[r2SCAN meta-GGA] Sc2Ir3Si (R-3m, #166): density of electronic states at εF = 0.55 per eV per atom